BaRhGe3 (barium rhodium germanide) [Fmm2] by r2SCAN meta-GGA → V/N 21 Å^3/atom
GeSiC [Imm2], +3% [100] uniaxial strain by r2SCAN meta-GGA → V/N 15 Å^3/atom
NaSnAs [P3m1] by DFT (PBEsol) → formation energy from the elements -0.3 eV per atom
In2SnTeO8 [Cmmm], at 4 GPa by rev-vdW-DF2 → calculated VBM–CBM gap 0.6 eV
Nb3AlC (niobium aluminum carbide) [Pm-3m] by DFT-LDA → density of states within about 0.2 eV of the Fermi energy 1.283 states/eV per atom, G_Hill 29.17 GPa, Hill Young's modulus EH 83.63 GPa, single-crystal elastic constant C11 257.6 GPa, single-crystal elastic constant C12 185.6 GPa, single-crystal elastic constant C44 25.35 GPa
Mg2NiAu4 [I4/mmm] by PET-OMat-S (machine-learned potential) (remark: without LO-TO splitting) → highest Γ-point phonon frequency 278 cm-1
Zn3LaAl8 intermetallic [P3m1], keeping the Mg3LaAl8 lattice by HISS → calculated VBM–CBM gap 0.0 eV
manganese hexafluorotitanate [Fm-3m], -2% [111] uniaxial strain by MS-B86bl → magnetization M 0.6 μB per atom
CdI2-type silicon disulfide, -0.5% [11-20] uniaxial strain by ωB97X → calculated Eg^dir 7.593 eV
AlGa2P3Ge3S3 [P31m] by PET-OMat-S+D3(BJ) (machine-learned potential) → G_Hill 29.57 GPa, Hill Young's modulus EH 70.63 GPa, highest Γ-point phonon frequency of the simulation cell 428.0 cm-1, energy relative to the composition-weighted average of AlPGeS and GaPGeS in their P3m1 forms -2.280 meV atom⁻¹, polycrystalline Poisson's ratio ν (Hill average) 0.194
ScNiC2 (scandium nickel carbide) [P4/nmm] by optB88-vdW → density of states within about 0.2 eV of the Fermi energy 0.431 states/eV per atom
CsNaLi2Te2 [P4mm] by DFT (PBEsol) (remark: without LO-TO splitting) → highest Γ-point phonon frequency 353 cm-1
NbTa3N4O4 [Cm] by r2SCAN meta-GGA (remark: doubtful) → CBM effective mass 1.43 mₑ
Ba3SrC8 [C2], +3.6% shear strain between [100] and [010] by OFR2 → calculated VBM–CBM gap 2.2 eV
CaLa3Pd2Zn4 intermetallic [C2] by DFT (PBEsol) → formation energy from the elements -0.5 eV per atom
ZnHfN2 (zinc hafnium nitride) [R-3m] by HSE06 hybrid DFT → CBM effective mass 0.51 mₑ